| formula | space group | method | formation energy per atom [eV atom⁻¹] |
|---|---|---|---|
| CaPr₂In₃ | P4/mmm, no. 123 | DFT (r2SCAN) | -0.6 |